At the GGA-PBEsol level, NaLiSe (F-43m, No. 216) shows an average electron effective mass of 0.25 m₀.
At the SevenNet-l3i5 (machine-learned potential) level, MgSnCl6 (R-3) shows a G_Hill of 17.11 GPa, a polycrystalline Young's modulus (Hill) of 42.16 GPa, an elastic stiffness constant C11 of 43.89 GPa, an elastic stiffness constant C12 of 9.57 GPa, an elastic stiffness constant C13 of 19.62 GPa and an elastic stiffness constant C33 of 56.60 GPa.
According to r²SCAN, Ir6Zn3ZrAl2 (Immm, No. 71) has an atomic volume of 14.2 Å3/atom.
At the MACE-MPA-0+D3(BJ) (machine-learned potential) level, Cs2NaSbSe4 (I-42m, No. 121) shows a lowest optical phonon frequency at Γ (imaginary shown as negative) of 32.84 1/cm.
At the HSE level, CrMo2Pt6Zn3 (Cmmm, No. 65) (remark: not the ground state) shows a ΔEf of -0.53 eV/atom.
According to r²SCAN, KCuTe (Cmcm, No. 63) has a ΔEf of -0.58 eV/atom.
According to r²SCAN, Mn3N (P6322, No. 182) (remark: not the ground state) has a density of states N(E) averaged over approximately EF ± 0.2 eV of 0.379 states/eV per atom, a near-EF spin polarization of 10.40 % and a maximum site-projected spin moment of 2.998 Bohr magnetons.
According to r²SCAN, HfV3Ga2N2 (P3m1, No. 156) has a phonon contribution to the basal-plane electrical resistivity at room temperature of 46.28 μΩ cm, a phonon-induced electrical resistivity in the c direction at room temperature of 369.3 μΩ cm, an electron-phonon coupling strength λ of 0.764 and an electronic mean free path ℓ at room temperature of 2.228 nm.